DFT results

1. Sr2LuBiO6 [P21/c], Hf substituting for Lu, 1 in 4: PET-MAD-S 1.6 (machine-learned potential) substitution energy -1.07 eV
2. Ge2PdYZn [No. 119], aluminum on the germanium site (Al_Ge), site fraction 1/10: PBEsol substitution energy -0.08 eV
3. Se3TeTiZr [No. 6], arsenic on the tellurium site (As_Te) (next to 2 Ti and 1 Zr), site fraction 1/4: SevenNet-0 (machine-learned potential) (remark: doubtful: it includes the strain energy of another functional's geometry) substitution energy 0.64 eV
4. BiCLa2Mg [No. 123], tin on the magnesium site (Sn_Mg), site fraction 1/6: r2SCAN+SOC (remark: doubtful: it includes the strain energy of another functional's geometry) substitution energy 0.51 eV
5. FeIn5La [No. 123], mercury on the indium site (Hg_In) (12-fold site), site fraction 1/20: PBEsol (remark: not the ground state) substitution energy 0.00 eV
6. Au10Zn2Bi [P-1], Al substituting for Zn (site 1 of 2), 1 in 4: mBEEF (remark: doubtful: it includes the strain energy of another functional's geometry) substitution energy -0.97 eV
7. S4Sc3 [No. 2], chlorine on the sulfur site (Cl_S) (4-fold site), site fraction 1/16: r2SCAN substitution energy 0.27 eV
8. AsHfPTi [No. 186], selenium on the phosphorus site (Se_P), site fraction 1/8: PBEsol substitution energy 0.66 eV